AlN(10-10) with 1 ML of OH on Al and 1 ML of H on N (1 ML = one per top-layer atom of that element), Hf atom (bonded to 4 Cl, and to 2 O of the surface) of intact adsorbed HfCl4, surface concentration Γ = 1.08 nm⁻² by r2SCAN on r2SCAN+rVV10 geometries (remark: the surface is metastable, as it has a lower form) -> Bader effective charge of hafnium in the ground state 2.49 e, Bader charge of Hf with the core hole (hole charge included) 2.52 e, change in adsorbate Bader electron population from the ground state to the core-hole state (overestimates electron transfer) 0.22
HfO2(-111) (monoclinic, hydroxylated, 2.3 terminal OH nm⁻² + 2.3 bridging OH nm⁻²), surface Hf atom (bonded to 6 O, and to N of the adsorbate; 1.9 Å below the adsorbate-free surface's top heavy atom) beside intact adsorbed NF3, surface concentration Γ = 0.76 nm⁻² by r2SCAN on r2SCAN+rVV10 geometries (remark: at best metastable, as a reacted form is lower) -> Bader effective charge of hafnium in the ground state 2.63 e, Bader charge of Hf with the core hole (hole charge included) 2.76 e
(0001) surface of β-Si3N4 with NH2 and NH coverages of 6.0 and 6.0 nm⁻², Hf atom (in C9H17HfN2; bonded to 2 N and 5 C, and to N of the surface) of the adsorbed product of the step N-H* + HfCp(NMe2)3 → N-Hf(C5H5)(NMe2)2* + HNMe2, surface concentration Γ = 0.67 nm⁻² by r2SCAN on r2SCAN+rVV10 geometries (remark: the product may have lower forms) -> Bader effective charge of hafnium in the ground state 2.31 e, Bader charge of Hf with the core hole (hole charge included) 2.26 e, change in adsorbate Bader electron population from the ground state to the core-hole state (overestimates electron transfer) 0.29
α-cristobalite SiO2(101) with 4.9 single silanols per nm², Hf atom (in C6H16HfN2; bonded to 2 N, and to 2 O of the surface) of the adsorbed product of the step O-H* + O-Hf(NEtMe)3* → (O)2Hf(NEtMe)2* + HNEtMe (earlier: Hf(NEtMe)4 binds at O-H and loses NEtMe as HNEtMe), coverage 0.61 per nm² by r2SCAN on r2SCAN+rVV10 geometries (remark: the product may have lower forms) -> Bader effective charge of hafnium in the ground state 2.46 e, Bader charge of Hf with the core hole (hole charge included) 2.53 e, change in adsorbate Bader electron population from the ground state to the core-hole state (overestimates electron transfer) 0.37
ZrHfO4 (space group Pc, no. 7), H interstitial (H(i)), polar orthorhombic phase, Hf and Zr in alternate (001) planes, charge +1, atom: Hf with 7 O at 2.08 to 2.19 Å and 1 H at 2.46 Å, 2.5 Å from the defect by r²SCAN -> ground-state partial charge on hafnium from Bader analysis 2.65 e, Δq_Bader(Hf) relative to the pristine bulk -0.01 e
amorphous HfO2 sandwiched between Ti3AlC(001) electrodes, Hf atom (bonded to 5 O at 2.05 to 2.32 Å, 1 Al at 2.76 Å and 1 Ti at 2.84 Å; 1.8 Å into the amorphous HfO2 from the electrode's outer plane) in a stack by r²SCAN (remark: one small model of the interface; the stack's own moments are left out) -> Bader atomic charge Q_B(Hf) in the electronic ground state 1.78 e, electron accumulation on the atom upon its core ionization, counted over bands within approx. 1 eV of the Fermi level 0.63
bare TiN(100) surface, Hf atom (in C9H24HfN3; bonded to 3 N, and to N of the surface) of the adsorbed product of the step Hf(NEtMe)4 → Hf(NEtMe)3* + NEtMe*, surface concentration Γ = 0.86 nm⁻² by r2SCAN on r2SCAN+rVV10 geometries (remark: the product may have lower forms) -> Bader effective charge of hafnium in the ground state 2.18 e, Bader charge of Hf with the core hole (hole charge included) 1.93 e, change in adsorbate Bader electron population from the ground state to the core-hole state (overestimates electron transfer) 1.07
amorphous HfO2 sandwiched between two W(110) electrodes, Hf atom (bonded to 5 O at 2.05 to 2.17 Å and 1 W at 3.32 Å; 2.7 Å into the amorphous HfO2 from the electrode's outer plane) in a stack by r²SCAN (remark: one small model of the interface; the stack has a lower, rebuilt form) -> Bader atomic charge Q_B(Hf) in the electronic ground state 2.38 e, electron accumulation on the atom upon its core ionization, counted over bands within approx. 1 eV of the Fermi level 0.53